Mo6NaCl13 in P-1; r2SCAN+U+rVV10; Vzz at the Na nucleus: -0.59 ×10²¹ V/m²; EFG asymmetry (Na): 0.99; Na quadrupolar coupling constant CQ (absolute value): 1.49 MHz; position of the highest-frequency peak in the sodium NQR spectrum: 0.859 MHz
FeSb2O6 in P42/mnm; r2SCAN+U; Vzz at the Fe nucleus: 17.7 ×10²¹ V/m²; EFG asymmetry (Fe): 0.10; Vzz at the Sb nucleus: 3.18 ×10²¹ V/m²; EFG asymmetry (Sb): 0.95; Sb quadrupolar coupling constant CQ (absolute value): 41.7 MHz; position of the highest-frequency peak in the antimony NQR spectrum: 11.1 MHz
AlGaSc in P63/mmc; r²SCAN; Vzz at the Sc nucleus: -2.75 ×10²¹ V/m²; EFG asymmetry (Sc): 0.00; Sc quadrupolar coupling constant CQ (absolute value): 14.6 MHz; position of the highest-frequency peak in the scandium NQR spectrum: 3.14 MHz; Vzz at the Ga nucleus: 4.50 ×10²¹ V/m²; EFG asymmetry (Ga): 0.00
Pd3MgCs2F12 in R-3m; r²SCAN; Vzz at the Cs nucleus: 2.79 ×10²¹ V/m²; EFG asymmetry (Cs): 0.04; Cs quadrupolar coupling constant CQ (absolute value): 0.231 MHz; position of the highest-frequency peak in the cesium NQR spectrum: 0.049 MHz; Vzz at the Mg nucleus: 1.05 ×10²¹ V/m²; EFG asymmetry (Mg): 0.17
SnZn2Ti3 in Cmmm; r²SCAN; Vzz at the Zn nucleus: -6.26 ×10²¹ V/m²; EFG asymmetry (Zn): 0.06; Zn quadrupolar coupling constant CQ (absolute value): 18.5 MHz; position of the highest-frequency peak in the zinc NQR spectrum: 5.53 MHz; Vzz at the Sn nucleus: -13.0 ×10²¹ V/m²; EFG asymmetry (Sn): 0.26
CoNbTa in Fmmm; r²SCAN; Vzz at the Ta nucleus: 10.6 ×10²¹ V/m²; EFG asymmetry (Ta): 0.24; Ta quadrupolar coupling constant CQ (absolute value): 815 MHz; position of the highest-frequency peak in the tantalum NQR spectrum: 174 MHz; Vzz at the Nb nucleus: 6.79 ×10²¹ V/m²; EFG asymmetry (Nb): 0.61
TlAgCaF6 in P42nm; r²SCAN; Vzz at the Tl nucleus: 9.61 ×10²¹ V/m²; EFG asymmetry (Tl): 0.47; Vzz at the Ag nucleus: 3.74 ×10²¹ V/m²; EFG asymmetry (Ag): 0.57; Vzz at the Ca nucleus: 1.93 ×10²¹ V/m²; EFG asymmetry (Ca): 0.23
aluminium orthovanadate (AlVO4) in I-4; r²SCAN; Vzz at the Al nucleus: 0.00 ×10²¹ V/m²; Vzz at the V nucleus: -0.128 ×10²¹ V/m²; EFG asymmetry (V): 0.00; V quadrupolar coupling constant CQ (absolute value): 0.161 MHz; position of the highest-frequency peak in the vanadium NQR spectrum: 0.035 MHz; Vzz at the O nucleus: 4.22 ×10²¹ V/m²
Sc5As4S in I4/m; r²SCAN; Vzz at the As nucleus: -0.51 ×10²¹ V/m²; EFG asymmetry (As): 0.10; As quadrupolar coupling constant CQ (absolute value): 3.85 MHz; position of the highest-frequency peak in the arsenic NQR spectrum: 1.93 MHz; Vzz at the S nucleus: 0.15 ×10²¹ V/m²; EFG asymmetry (S): 0.00
BaCu4TiO17P4 in P4/nmm; r2SCAN+U; Vzz at the P nucleus: 1.96 ×10²¹ V/m²; EFG asymmetry (P): 0.23
CsAuPSeS2 in C2/m; r2SCAN+rVV10; Vzz at the Cs nucleus: 4.42 ×10²¹ V/m²; EFG asymmetry (Cs): 0.93; Cs quadrupolar coupling constant CQ (absolute value): 0.367 MHz; position of the highest-frequency peak in the cesium NQR spectrum: 0.071 MHz; Vzz at the P nucleus: -1.70 ×10²¹ V/m²; EFG asymmetry (P): 0.44
Zn3AgF8 in Cm; r²SCAN; Vzz at the Ag nucleus: 16.0 ×10²¹ V/m²; EFG asymmetry (Ag): 0.22